ZnAl<sub>4</sub>SiAs<sub>6</sub> (I-42d, #122), (106) face | r²SCAN | surface energy per unit area: 0.85 J/m²
Cd<sub>3</sub>BeTe<sub>4</sub> (Pmn2<sub>1</sub>, #31), (230) face | r2SCAN+rVV10 | surface energy per unit area: 0.37 J/m²
AuI (Cmcm, #63), (100) face | r2SCAN+rVV10 | surface energy per unit area: 0.17 J/m²
DyHoErYO6 (Ibca), (111) surface | r²SCAN | surface energy per unit area: 1.12 J/m²
GdAlO3 (Pnma), (001) surface | r²SCAN (remark: perhaps lowered by a distortion) | surface energy per unit area: 0.91 J/m²
W<sub>3</sub>MoTe<sub>12</sub>O<sub>48</sub> (P-1, #2), (1-10) face, another cut | r²SCAN (remark: may be polar) | surface energy per unit area: 1.31 J/m²
calcium ferrite-type CaAl2O4 (Pnma), (101) surface | r²SCAN | surface energy per unit area: 1.71 J/m²
YRuSi (P4/nmm), (001) surface | r²SCAN | surface energy per unit area: 0.78 J/m²
FePt<sub>4</sub> (I4/m, #87), (231) face | r²SCAN | surface energy per unit area: 1.82 J/m²
RbCu3Te2 (P-3m1), (0001) surface | r²SCAN | surface energy per unit area: 0.21 J/m²
Fe<sub>6</sub>Ga<sub>2</sub>B (P-62m, #189), (11-21) face | r²SCAN | surface energy per unit area: 2.05 J/m²
PbS (Pnma, #62), (211) face | r2SCAN+rVV10 (remark: perhaps lowered by a distortion) | surface energy per unit area: 0.38 J/m²
Ta4N3 (R-3m), (01-12) surface | r²SCAN | surface energy per unit area: 2.93 J/m²
Ba<sub>4</sub>CuZn<sub>3</sub>Si<sub>19</sub> (R3c, #161), (10-10) face | r²SCAN | surface energy per unit area: 0.90 J/m²
hexagonal Laves phase Mn<sub>2</sub>Co<sub>3</sub>Ge (P6<sub>3</sub>/mmc, #194), (10-10) face | r²SCAN | surface energy per unit area: 1.97 J/m²
Y<sub>3</sub>Ge<sub>5</sub> (P-62c, #190), (10-10) face | r²SCAN | surface energy per unit area: 0.88 J/m²
In<sub>14</sub>Ge<sub>6</sub>TeS<sub>28</sub> (P-1, #2), (100) face | r²SCAN | surface energy per unit area: 0.26 J/m²
As<sub>2</sub>S<sub>3</sub> (I2<sub>1</sub>3, #199), (301) face | r2SCAN+rVV10 (remark: may be polar) | surface energy per unit area: 0.26 J/m²
LiCaAlN2 (P-1), (203) surface | r²SCAN | surface energy per unit area: 1.32 J/m²
ordered PtAs<sub>0.5</sub>P<sub>1.5</sub> (R-3, #148), (02-21) face | r2SCAN+rVV10 (remark: may be polar) | surface energy per unit area: 2.06 J/m²
ordered MgTe<sub>0.5</sub>Se<sub>0.5</sub> (I-42d, #122), (112) face | r2SCAN+rVV10 | surface energy per unit area: 0.63 J/m²
LiNbO3-type MgSnO<sub>3</sub>, (11-26) face | r²SCAN (remark: may be polar) | surface energy per unit area: 1.88 J/m²
ZrRhSb (Pnma, #62), (013) face | r²SCAN | surface energy per unit area: 1.45 J/m²
Mn<sub>3</sub>Fe<sub>2</sub>Ge<sub>3</sub> (P6<sub>3</sub>/mcm, #193), (0001) face | r²SCAN | surface energy per unit area: 1.24 J/m²